Simulation summary

* Ti6CoSb2 [P-62m], neutral Sb-on-Ti antisite (14-fold site), 27-atom cell, from the pure elements: DFT-LDA (remark: doubtful: it includes the strain energy of another functional's geometry) defect formation energy 0.45 eV
* Sn2Se3 [#164], isolated sheet, 2-layer-thick film: r2SCAN+rVV10 density of electronic states g(E) within roughly 0.2 eV on either side of the Fermi level 0.357 states/eV per atom
* In2CdGeN4 [#121], neutral cadmium vacancy, 32-atom supercell: r²SCAN mean outward displacement of first-shell atoms from the defect site 0.157 Å, maximum atomic displacement in the host lattice 0.157 Å
* Al2Mg2S2Se3 [#164], isolated sheet, 1L: r2SCAN+D3(BJ) cleaving energy 0.26 J/m^2